DFT results

crystal  system  method  remark  result
EtOH adsorbed on zinc-blende ZnS(110), with one H2S for each top Zn, a third of them split into SH and H  adsorbed as the whole molecule, 0.82 per square nanometre  ωB97M-V//r²SCAN+rVV10  not checked against measurements  adsorption energy (negative if bound) -0.56 eV
EtSH adsorbed on AlN(0001), with OH on three in four of the top Al atoms and H2O on the rest  coverage 1.00 per nm², intact  rev-vdW-DF2//r²SCAN+rVV10  not checked against measurements; the slab has an unscreened polarization field; the surface is metastable, as it has a lower form  adsorption energy (negative if bound) -0.43 eV
SiH<sub>2</sub>I<sub>2</sub> on clean hexagonal La<sub>2</sub>O<sub>3</sub>(0001)  adsorbed as the whole molecule, 0.83 per square nanometre  rev-vdW-DF2//r²SCAN+rVV10  not checked against measurements; at best metastable, as a reacted form is lower in r2SCAN+rVV10  adsorption energy (negative if bound) -1.14 eV
CH<sub>3</sub>CH<sub>2</sub>OH on PF<sub>3</sub>/Ru(0001) at a precoverage of 2.9 PF<sub>3</sub>/nm²  cell cross-section 1.02 nm^2  rev-vdW-DF2  this method missed its lab check on clean surfaces  adsorption energy (negative if bound) -1.01 eV; change in adsorption energy from the clean surface (positive if weaker) -0.17 eV
SiH<sub>2</sub>I<sub>2</sub> adsorbed on a silicon-terminated C54 TiSi<sub>2</sub>(111) surface already carrying 3.7 N(CH<sub>3</sub>)<sub>2</sub> per square nanometer  cell cross-section 1.36 nm^2  r²SCAN+rVV10//rev-vdW-DF2  the same calculation in rev-vdW-DF2 missed its lab check on clean surfaces; it may split as it lands  adsorption energy (negative if bound) -0.45 eV
CO on bare alpha-Al<sub>2</sub>O<sub>3</sub>(1-102)  adsorbed as the whole molecule, 0.82 per square nanometre  rev-vdW-DF2//r²SCAN+rVV10  -  adsorption energy (negative if bound) -0.65 eV
O2 adsorbed on GaN(10-10), with one OH on each top Ga and one H on each top N  coverage 1.01 per nm², intact  r²SCAN+rVV10  not checked against measurements  adsorption energy (negative if bound) -0.18 eV
GaMe3 adsorbed on α-quartz SiO2(0001) with 9.7 F per nm²  adsorbed as the whole molecule, 0.70 per square nanometre  r²SCAN+rVV10  not checked against measurements  adsorption energy (negative if bound) -0.37 eV